r²SCAN+rVV10 + SOC gives selenium-for-sulfur substitution paired with a neighbouring sulfur vacancy within the same sulfur sublayer of free-standing 1L 2H-MoS₂ (remark: such values missed their lab check) a transition level above valence band (0/-1) of 1.51 eV, a transition level below conduction band (0/-1) of 0.22 eV and a transition level relative to the vacuum level (0/-1) of -4.61 eV.